[r²SCAN+rVV10] Cm2SiI2 in P-3m1: sunlight absorbed by an opaque piece = 72 %, daylight through a 10 nm film = 60 %, width of hyperbolic range = 0.00 eV, mean interband ε2 from 800 to 2500 nm = 6.0
[r²SCAN+rVV10] SrSn2Te4 in Cmcm: sunlight absorbed by an opaque piece = 51 %, daylight through a 10 nm film = 27 %, width of hyperbolic range = 0.00 eV, mean interband ε2 from 800 to 2500 nm = 26
[DFT (r2SCAN)] Sr2PdCuN in P4/mmm: sunlight absorbed by an opaque piece = 56 %, daylight through a 10 nm film = 29 %, width of hyperbolic range = 0.00 eV, mean interband ε2 from 800 to 2500 nm = 12
[DFT (r2SCAN)] AuAsO3 in C2/m: sunlight absorbed by an opaque piece = 84 %, daylight through a 10 nm film = 91 %, width of hyperbolic range = 0.00 eV, mean interband ε2 from 800 to 2500 nm = 0.73
[r²SCAN+rVV10] As8Se9 in R-3m: sunlight absorbed by an opaque piece = 41 %, daylight through a 10 nm film = 8 %, width of hyperbolic range = 0.00 eV, mean interband ε2 from 800 to 2500 nm = 16
[DFT (r2SCAN)] ScMgZrIr in F-43m: sunlight absorbed by an opaque piece = 53 %, daylight through a 10 nm film = 35 %, mean interband ε2 from 800 to 2500 nm = 28
[DFT (r2SCAN)] AuSnIrS3 in Cmcm: sunlight absorbed by an opaque piece = 61 %, daylight through a 10 nm film = 33 %, width of hyperbolic range = 0.00 eV, mean interband ε2 from 800 to 2500 nm = 7.2
[DFT (r2SCAN)] Zn4TlP3 in R-3m: sunlight absorbed by an opaque piece = 63 %, daylight through a 10 nm film = 39 %, width of hyperbolic range = 0.00 eV, mean interband ε2 from 800 to 2500 nm = 0.73
[DFT (r2SCAN)] Ru2TiSn in P4/mmm: sunlight absorbed by an opaque piece = 46 %, daylight through a 10 nm film = 15 %, width of hyperbolic range = 0.00 eV, mean interband ε2 from 800 to 2500 nm = 24
[DFT (r2SCAN)] YPdAs in P63mc: sunlight absorbed by an opaque piece = 51 %, daylight through a 10 nm film = 18 %, width of hyperbolic range = 0.00 eV, mean interband ε2 from 800 to 2500 nm = 4.4
[DFT (r2SCAN)] Sc3ZnO in P6_3/m: sunlight absorbed by an opaque piece = 50 %, daylight through a 10 nm film = 29 %, width of hyperbolic range = 0.00 eV, mean interband ε2 from 800 to 2500 nm = 29
[DFT (r2SCAN)] Y4CON2 in I4/mmm: sunlight absorbed by an opaque piece = 72 %, daylight through a 10 nm film = 57 %, width of hyperbolic range = 0.00 eV, mean interband ε2 from 800 to 2500 nm = 7.3
[r²SCAN+rVV10] CuSbTe in Pnma: sunlight absorbed by an opaque piece = 57 %, daylight through a 10 nm film = 31 %, width of hyperbolic range = 0.00 eV, mean interband ε2 from 800 to 2500 nm = 12
[r²SCAN+rVV10] VHSe in P2_1/m: sunlight absorbed by an opaque piece = 60 %, daylight through a 10 nm film = 36 %, width of hyperbolic range = 0.00 eV, mean interband ε2 from 800 to 2500 nm = 16
[r²SCAN+rVV10] Y8SnGe3Te4 in R-3m: sunlight absorbed by an opaque piece = 61 %, daylight through a 10 nm film = 40 %, width of hyperbolic range = 0.00 eV, mean interband ε2 from 800 to 2500 nm = 12
[r²SCAN+rVV10] CuGaTe2 in R3m: sunlight absorbed by an opaque piece = 68 %, daylight through a 10 nm film = 55 %, width of hyperbolic range = 0.00 eV, mean interband ε2 from 800 to 2500 nm = 5.7
[r²SCAN+rVV10] Td-MoTe2: sunlight absorbed by an opaque piece = 59 %, daylight through a 10 nm film = 30 %, width of hyperbolic range = 0.00 eV, mean interband ε2 from 800 to 2500 nm = 11
[DFT (r2SCAN)] PdRhO3 in Cmmm: sunlight absorbed by an opaque piece = 64 %, daylight through a 10 nm film = 38 %, width of hyperbolic range = 0.00 eV, mean interband ε2 from 800 to 2500 nm = 11
[r²SCAN+rVV10] Sr2Ag2BiSb in P-6m2: sunlight absorbed by an opaque piece = 56 %, daylight through a 10 nm film = 16 %, width of hyperbolic range = 0.00 eV, mean interband ε2 from 800 to 2500 nm = 4.1
[DFT (r2SCAN)] Ca5Ge3 in I4/mcm: sunlight absorbed by an opaque piece = 57 %, daylight through a 10 nm film = 22 %, width of hyperbolic range = 0.00 eV, mean interband ε2 from 800 to 2500 nm = 6.0
[r²SCAN+rVV10] Ba2BiSb in Amm2: sunlight absorbed by an opaque piece = 65 %, daylight through a 10 nm film = 34 %, width of hyperbolic range = 0.20 eV, mean interband ε2 from 800 to 2500 nm = 3.5
[DFT (r2SCAN)] ZrTe in P-6m2: sunlight absorbed by an opaque piece = 54 %, daylight through a 10 nm film = 31 %, width of hyperbolic range = 0.00 eV, mean interband ε2 from 800 to 2500 nm = 21
[r²SCAN+rVV10] Sn6TeSe2S3 in C2/m: sunlight absorbed by an opaque piece = 49 %, daylight through a 10 nm film = 17 %, width of hyperbolic range = 0.00 eV, mean interband ε2 from 800 to 2500 nm = 12
[r²SCAN+rVV10] Fr3Sn2Br9 in P-3m1: sunlight absorbed by an opaque piece = 82 %, daylight through a 10 nm film = 93 %, width of hyperbolic range = 0.28 eV, mean interband ε2 from 800 to 2500 nm = 5.1
[r²SCAN+rVV10] CuInZrTe3 in Cmcm: sunlight absorbed by an opaque piece = 54 %, daylight through a 10 nm film = 26 %, width of hyperbolic range = 0.00 eV, mean interband ε2 from 800 to 2500 nm = 11
[DFT (r2SCAN)] CaScGa in P4/nmm: sunlight absorbed by an opaque piece = 52 %, daylight through a 10 nm film = 29 %, width of hyperbolic range = 0.00 eV, mean interband ε2 from 800 to 2500 nm = 21
[DFT (r2SCAN)] Ba2Mg2GeSi in P4mm: sunlight absorbed by an opaque piece = 56 %, daylight through a 10 nm film = 21 %, width of hyperbolic range = 0.00 eV, mean interband ε2 from 800 to 2500 nm = 4.8
[DFT (r2SCAN)] PrAuSn in P6_3mc: sunlight absorbed by an opaque piece = 46 %, daylight through a 10 nm film = 18 %, width of hyperbolic range = 0.00 eV, mean interband ε2 from 800 to 2500 nm = 17
[r²SCAN+rVV10] CsCuZrTeS2 in Cmcm: sunlight absorbed by an opaque piece = 70 %, daylight through a 10 nm film = 48 %, width of hyperbolic range = 0.00 eV, mean interband ε2 from 800 to 2500 nm = 1.3
[DFT (r2SCAN)] ZrTi2Ni4P4 in Pm: sunlight absorbed by an opaque piece = 47 %, daylight through a 10 nm film = 23 %, width of hyperbolic range = 0.00 eV, mean interband ε2 from 800 to 2500 nm = 32
[DFT (r2SCAN)] BaSrAgGe3 in Fmmm: sunlight absorbed by an opaque piece = 56 %, daylight through a 10 nm film = 28 %, width of hyperbolic range = 0.00 eV, mean interband ε2 from 800 to 2500 nm = 16
[DFT (r2SCAN)] V3Se4 in C2/m: sunlight absorbed by an opaque piece = 64 %, daylight through a 10 nm film = 44 %, width of hyperbolic range = 0.00 eV, mean interband ε2 from 800 to 2500 nm = 7.6